[optB88-vdW] CaY3Bi4 [P2/c]: N(E) within ~0.4 eV of EF = 0.437 states/eV per atom
[vdW-DF2] tetragonal Sn6InRh4 [I-42m, No. 121]: N(E) within ~0.4 eV of EF = 0.395 states/eV per atom
[BEEF-vdW] monoclinic Hf2Y4AsP5 [C2/m, No. 12]: N(E) within ~0.4 eV of EF = 0.266 states/eV per atom, mixing energy relative to Y2HfP3 and Y2HfAs3 in the P-3m1 structure = -0.301 meV atom⁻¹
[r2SCAN+rVV10] tetragonal Ga3NiSr [I4mm, No. 107]: N(E) within ~0.4 eV of EF = 0.475 states/eV per atom
[vdW-DF-cx] delta-Al3Pd2: N(E) within ~0.4 eV of EF = 0.239 states/eV per atom
[r2SCAN+SOC] tetragonal FeZr2Sc [P4mm, No. 99]: N(E) within ~0.4 eV of EF = 0.835 states/eV per atom
[DFT (PBEsol)] tetragonal Nb5Se4 [I4/m, No. 87], As substituting for Nb (As_Nb) (12-fold site), 1 in every 15 substituted (remark: doubtful: it relaxed to a cell whose proportions differ from the given one's by over 8%): N(E) within ~0.4 eV of EF = 0.607 states/eV per atom
[HSE06 hybrid DFT] triclinic HgIn2Te2 [P-1, No. 2]: N(E) within ~0.4 eV of EF = 0.310 states/eV per atom
[DFT (PBEsol)] Hf3VO8 [C2/m], neutral O vacancy (site 1 of 3), 36-atom cell: N(E) within ~0.4 eV of EF = 0.299 states/eV per atom, spin polarization near EF = 99.25 %, cell spin magnetic moment = 5 Bohr magnetons, maximum spin magnetic moment on a single atom = 1.318 Bohr magnetons
[vdW-DF3-opt1] Cu2InBi2Se2O4 [I4/mmm]: N(E) within ~0.4 eV of EF = 0.273 states/eV per atom
[r2SCAN meta-GGA] orthorhombic VWS3Se [Imm2, No. 44]: N(E) within ~0.4 eV of EF = 0.134 states/eV per atom, spin polarization near EF = -54.01 %, maximum spin magnetic moment on a single atom = 1.010 Bohr magnetons
[r2SCAN meta-GGA] tetragonal TaHfSe [P4/nmm, No. 129]: N(E) within ~0.4 eV of EF = 0.520 states/eV per atom
[r2SCAN meta-GGA] tetragonal SnAl2Ag9 [P4/mmm, No. 123], Ni substituting for Al (Ni_Al), 1 in every 4 substituted: N(E) within ~0.4 eV of EF = 0.346 states/eV per atom
[HSE06 hybrid DFT] trigonal PtSn2TaSe8 [P3m1, No. 156]: N(E) within ~0.4 eV of EF = 0.156 states/eV per atom
[HSE06 hybrid DFT] trigonal CuRh3Ti2 [P-3m1, No. 164]: N(E) within ~0.4 eV of EF = 0.219 states/eV per atom
[HSE06 hybrid DFT] orthorhombic AlY4Se2 [Cmcm, No. 63]: N(E) within ~0.4 eV of EF = 0.547 states/eV per atom
[DFT (PBEsol)] tetragonal NiZr4Ge [I422, No. 97], neutral C interstitial defect (C_i), 24 atoms per supercell: N(E) within ~0.4 eV of EF = 0.991 states/eV per atom
[HSE06 hybrid DFT] Mg3Pd12Ga [P4/mmm]: N(E) within ~0.4 eV of EF = 0.623 states/eV per atom
[HISS] ScGe3 [Cmcm]: N(E) within ~0.4 eV of EF = 0.271 states/eV per atom
[HSEsol] tetragonal NiLa2N2 [I4/mmm, No. 139], neutral vacancy on the N sublattice (V_N), 25 atoms per supercell: N(E) within ~0.4 eV of EF = 0.175 states/eV per atom
[SCAN] orthorhombic Sc4B7C [Cmmm, No. 65], pair in the close arrangement: N(E) within ~0.4 eV of EF = 0.258 states/eV per atom
[HSE06 hybrid DFT] trigonal discandium carbide [P-3m1, No. 164], Ti substituting for Sc (Ti_Sc), 1 in every 18 substituted: N(E) within ~0.4 eV of EF = 0.587 states/eV per atom
[DFT (PBEsol)] trigonal Ni2CoHf2Si4 [P3m1, No. 156], neutral vacancy on the Ni sublattice (V_Ni) (7-fold site), 36 atoms per supercell: N(E) within ~0.4 eV of EF = 0.544 states/eV per atom
[r2SCAN+SOC] orthorhombic PdLa2Si3 [Fmmm, No. 69], Ba substituting for La (Ba_La) (next to 4 Pd and 8 Si), 1 in every 8 substituted: N(E) within ~0.4 eV of EF = 0.424 states/eV per atom